compound, space group, system, experimental value, theory, remark, result
BaMgAl2Si, "Imm2, no. 44", -, -, optB88-vdW, doubtful: it includes the strain energy of another functional's geometry, formation energy -0.32 eV/atom
(10-10)-oriented ordered In0.5Ga0.5O surface, "R-3m, no. 166", 5.2 Å film, -, GGA-PBEsol, -, work function 5.61 eV
ScAsTe, "P4/nmm, no. 129", "neutral tellurium-site vacancy (VTe), 24-atom cell", -, r2SCAN+SOC, doubtful, density of states within about 0.4 eV of the Fermi level 0.233 states/eV per atom
Nb6Mo5Al, C2/m, "Ti substituting for Nb (next to 2 Al, 6 Mo and 6 Nb), 1 in 12", -, vdW-DF-cx, doubtful: it includes the strain energy of another functional's geometry, substitution energy -0.21 eV
rock-salt GaN, Fm-3m, -, GaN (adamantine): band gap = 3.4 eV (300 K), GGA-PBEsol, -, computed widest gap near the Fermi level 0.519 eV; computed gap between filled and empty levels 0.519 eV
(001)-oriented LaSbO4 surface, "C2/c, no. 15", 10.2 Å film, -, GGA-PBEsol, -, electron affinity 3.70 eV
α-WP2, -, "neutral copper interstitial (Cu_i), 36-atom cell", -, mBEEF, "doubtful: the average over energy may be far from the value at the Fermi level itself, and can even change the other way", density of states within about 0.4 eV of the Fermi level 0.274 states/eV per atom
Sc3VO6, R3, -, -, r²SCAN, -, formation energy -3.52 eV/atom
ScAgGa, -, "(100)-oriented slab, about 9 Å thick ({11-20} on the underlying hexagonal axes), with Mg for the outermost Ag", -, HSE03, -, density of states within about 0.2 eV of the Fermi level 0.645 states/eV per atom
Zr2TiTe6, -, "neutral Zr-on-Te antisite (next to 2 Ti and 1 Zr) in a sheet, 27-atom cell", -, HSE03, -, density of states within about 0.4 eV of the Fermi level 0.413 states/eV per atom
(11-20)-oriented Ru5Pt surface, "P-6m2, no. 187", 4.1 Å film, -, r²SCAN, -, mean distance to the nearest neighbour 2.464 Å; distance between the film's outermost nuclei 2.793 Å; shortest distance between two atoms 2.415 Å
Sc2WBiO8, "Cmmm, no. 65", "sulfur replacing oxygen (SO) (next to 2 Sc and 1 W), 1 in 16", -, mBEEF, doubtful: it includes the strain energy of another functional's geometry, substitution energy 4.23 eV
NbVFe2, P4/mmm, -, -, GGA-PBEsol, -, net magnetic moment 0.08 μB/atom
NbCu2, "P63/mmc, no. 194", "neutral copper-site vacancy (VCu) (site 1 of 2), 36-atom cell, Cu-rich", -, r2SCAN+SOC, doubtful: it includes the strain energy of another functional's geometry, formation energy 1.55 eV
LaPtBN, "P4/nmm, no. 129", "yttrium replacing lanthanum (YLa), 1 in 8", -, HSE, -, density of states within about 0.4 eV of the Fermi level 0.222 states/eV per atom
AgBr, -, "(110)-oriented slab, about 14 Å thick, with Rb for the outermost Ag", -, LDA, -, computed smallest direct gap 1.313 eV
HfNb4MoN6, "R3, no. 146", "tungsten replacing hafnium (WHf), 1 in 4", -, r²SCAN, -, density of states within about 0.4 eV of the Fermi level 0.145 states/eV per atom
La2Ir4CuP3, P-4m2, "Sb substituting for P (5-fold site), 1 in 9", -, r²SCAN, -, lattice constant a 4.180 Å; lattice constant c 9.956 Å; mean distance from the doped site to its 5 nearest neighbours 2.642 Å; change in volume per atom 2.495 %
AuCu3, "Pmmm, no. 47", "palladium replacing gold (PdAu), 1 in 8", -, LDA, -, density of states within about 0.4 eV of the Fermi level 0.277 states/eV per atom
Ti5In, Amm2, -, -, vdW-DF, -, density of states within about 0.4 eV of the Fermi level 1.332 states/eV per atom
NbW2Mo, -, "(010) film, about 9 Å thick (on the ordered crystal's own axes), with Co for the outermost Mo", -, HSE, -, computed band gap 0.00 eV
Mg2Cd4S3Se3, "P2/m, no. 10", "arsenic replacing selenium (AsSe) (next to 2 Cd and 4 Mg), 1 in 6", -, HSE, doubtful, net spin moment of the cell 0.000 μB; largest spin moment on one atom 0.000 μB
(100)-oriented SrScHfPt2 surface, "I-4m2, no. 119", 9.1 Å film, -, mBEEF, -, density of states within about 0.2 eV of the Fermi level 1.094 states/eV per atom
Hf3Ti4C2N5, R3m, "Zr substituting for Hf (site 2 of 3), 16.7% Zr", -, LDA, -, density of states within about 0.4 eV of the Fermi level 0.338 states/eV per atom
HfTiS3Se, P-1, "Y substituting for Hf (site 1 of 2), 1 in 4", -, GGA-PBEsol, -, computed gap between filled and empty levels 0.000 eV
Ca2Ru2O7, "I41/amd, no. 141", "chlorine replacing oxygen (ClO) (next to 4 Ca), 1 in 28", -, vdW-DF3-opt2, -, density of states within about 0.4 eV of the Fermi level 0.551 states/eV per atom
CO2, "C2, no. 5", -, -, HSE, -, formation energy -0.92 eV/atom
Hf3Ge2, "P4/mbm, no. 127", "ruthenium replacing hafnium (RuHf) (6-fold site), 1 in 18", -, r2SCAN+D3(BJ)-ATM, -, density of states within about 0.4 eV of the Fermi level 0.562 states/eV per atom
YNiIn2, "Cmcm, no. 63", -, -, r²SCAN, -, formation energy -0.54 eV/atom
(101)-oriented Ta3B2 surface, "P4/mbm, no. 127", 8.7 Å film, -, GGA-PBEsol, -, density of states within about 0.2 eV of the Fermi level 0.496 states/eV per atom
Co2Pd, "I4/mmm, no. 139", -, -, WC, -, density of states within about 0.4 eV of the Fermi level 1.017 states/eV per atom; spin polarisation near the Fermi level -57.08 %; largest spin moment on one atom 1.780 μB
BaHf4S8, "R-3m, no. 166", "neutral hafnium-site vacancy (VHf) (site 1 of 2), 26-atom cell", -, r²SCAN, doubtful, density of states within about 0.4 eV of the Fermi level 0.364 states/eV per atom